DFT results

r2SCAN meta-GGA gives a nanosheet of Nb2Se3S (+1.5% in-plane biaxial strain) a density of states within about 0.2 eV of the Fermi level of 0.730 states/eV per atom.
r2SCAN meta-GGA predicts that WC-type molybdenum phosphide has a density of states within about 0.2 eV of the Fermi level of 0.380 states/eV per atom and a mean Fermi velocity of 6.334 10⁵ m/s.
DFT (PBEsol) predicts that Fe2PtCo (Pmmm) (using the Fe2PtPd cell parameters) has a density of states within about 0.2 eV of the Fermi level of 1.079 states/eV per atom, a mean Fermi velocity of 2.928 10⁵ m/s, a spin polarisation near the Fermi level of -68.56 % and a largest spin moment on one atom of 2.796 μB.
vdW-DF-cx predicts that NbNi3 (Pmmn) (-1.2% biaxial strain in the (010) plane) has a density of states within about 0.2 eV of the Fermi level of 0.666 states/eV per atom, an energy relative to the unstrained cell of 5.231 meV/atom and a mean in-plane stress, positive in tension of -5.875 GPa.
DFT-LDA gives In3AlP2Bi2 (R3m) a density of states within about 0.2 eV of the Fermi level of 0.162 states/eV per atom.
r2SCAN meta-GGA predicts that TiTaC2 (R-3m) (ε_biax = +1% in the (0001) plane) has a density of states within about 0.2 eV of the Fermi level of 0.280 states/eV per atom and a mean Fermi velocity of 7.091 10⁵ m/s.
DFT (PBE) predicts that TaMoTe4 (P-6m2) (+2.4% biaxial strain in the (0001) plane) has a density of states within about 0.2 eV of the Fermi level of 0.518 states/eV per atom.
DFT (PBEsol) gives AuCuSn2 (P-3m1) (ε_[1-100] = -3%, uniaxial) a density of states within about 0.2 eV of the Fermi level of 0.328 states/eV per atom, an energy relative to the unstrained cell of 3.045 meV/atom and a uniaxial stress, positive in tension of -1.916 GPa.
rev-vdW-DF2 gives PbMoSe4 (P3m1) a density of states within about 0.2 eV of the Fermi level of 0.710 states/eV per atom.
DFT (PBE) predicts that KGdIr2S6 (P4/mmm) (at 2 GPa) has a density of states within about 0.2 eV of the Fermi level of 0.751 states/eV per atom and a spin polarisation near the Fermi level of 3.43 %.
DFT (PBE) gives Zr2GeSi3 (C2) a density of states within about 0.2 eV of the Fermi level of 0.330 states/eV per atom.
r2SCAN meta-GGA gives IrCo2Si6 (P-3m1) a density of states within about 0.2 eV of the Fermi level of 0.292 states/eV per atom.
vdW-DF-cx gives tin ditelluride (P-3m1) (using the PtTe2 cell parameters) a density of states within about 0.2 eV of the Fermi level of 0.392 states/eV per atom and a mean Fermi velocity of 11.71 10⁵ m/s.
SCAN gives Hf2TiCrN4 (P2/m) a density of states within about 0.2 eV of the Fermi level of 0.370 states/eV per atom, a spin polarisation near the Fermi level of 2.51 % and a largest spin moment on one atom of 0.505 μB.
SCAN gives TiWO5 (Amm2) a density of states within about 0.2 eV of the Fermi level of 0.062 states/eV per atom.
vdW-DF2 predicts that Sr3Ni2O5 (Immm) ((100) in-plane biaxial strain of +2.4%, no out-of-plane cell relaxation) has a density of states within about 0.2 eV of the Fermi level of 0.515 states/eV per atom, a spin polarisation near the Fermi level of -62.91 % and a largest spin moment on one atom of 0.680 μB.